Simulation summary

We ran transition-state theory on rev-vdW-DF2//r2SCAN+rVV10 on the reaction Ru(tmm)(CO)3 → Ru(tmm)(CO)2* + CO (Ru(tmm)(CO)3 = tricarbonyl(trimethylenemethane)ruthenium) on α-cristobalite SiO2(101) slab terminated with chlorine at 4.9 atoms/nm² (1.63 nm² supercell, gas pressure 10 Pa) (remark: this method missed its lab check on sticking probabilities) and found that its log10 of the net rate per site in s⁻¹, ignoring competing reactions (150 °C) is -17.1, its log10 of the net rate per site in s⁻¹, ignoring competing reactions (250 °C) is -13.7, its log10 of the net rate per site in s⁻¹, ignoring competing reactions (350 °C) is -11.3 and its log10 of the net rate per site in s⁻¹, ignoring competing reactions (450 °C) is -9.6.